Simulation summary

## amorphous InGaZnO4 (cooled at 270 K/ps), In atom (with a share of the trapped electrons; neighbours O at 2.12, 2.15, 2.30 and 2.31 Å; nearest metal Zn at 2.66 Å; 1.88 Å from the defect) at an O vacancy holding one H (charge -1; as H on metal; the missing O was bonded to 2 In, 1 Ga and 1 Zn; nearest metals In at 1.9 Å, Ga at 1.9 Å, Zn at 2.0 Å, In at 2.7 Å and Ga at 3.6 Å)
HSE06 ΔSCF on r²SCAN geometries results
remark: not checked against measurements; a learned potential made the glass; it may ionize in a larger cell; metals trap two of the electrons, and in HSE06 such forms are almost never as stable as charge +1; without the cell's charged background, about 0.2 eV higher per unit of positive charge
core-level In 3d binding-energy shift (relative to its element's mean in the defect-free film): -0.84 eV